Computed values

low-cristobalite SiO₂(101) with 4.9 single silanol groups per square nanometre, reaction O-Hf(NEt2)3* + H → O-Hf(NEt2)2(NEtCHMe)* + H2 (hydrogen abstraction by a radical; following O-H* + Hf(NEt2)4 → O-Hf(NEt2)3* + HNEt2; the grafted Hf is bonded to one O and one OH of the surface), 1.63 nm² surface cell by RPBE//r2SCAN+rVV10 (remark: not checked against measurements; no saddle was found) -> overall activation energy, largest rise from any state to a later one, with desorption included 0.00 eV